| Formula | Space group | Case | Functional | Remark | Result |
|---|---|---|---|---|---|
| Hf₂In₂C | R3̄m | ε_biax = +3% in the (0001) plane | r²SCAN | - | volume per atom 20.4 Å³ per atom |
| Ni₅Ag₃ | Fmmm | - | PBEsol | - | electronic DOS in a window of about ±0.2 eV centered on the Fermi energy 1.395 states/eV per atom; degree of spin polarisation around EF -65.60 %; highest spin moment of any atom 0.490 μB |
| SiI3 | R-3 | - | rev-vdW-DF2 | - | bulk modulus B0 8 GPa |
| Ni₁₂AlSi₃ | P4/mmm | under uniaxial strain of +3% in the [001] direction | PBEsol | - | volume per atom 10.6 Å³ per atom |
| C₁₈H₁₂N₄ | P1̄ | - | rVV10 | doubtful | electron band mass 1.33 m₀ |
| Au₃In₄Sn | P4mm | - | r²SCAN | - | volume per atom 22.6 Å³ per atom |
| Mg₂Hg₂ZnTe₅ | I4̄m2 | ε_biax = +1% in the (001) plane | PBEsol | - | electron band mass 0.06 m₀ |
| In2Ga3As2Sb3 | R3m | +1.6% biaxial strain in the (0001) plane | PET-OMAD-S+D3(BJ) (machine-learned potential) | - | volume per atom 28.1 Å³ per atom |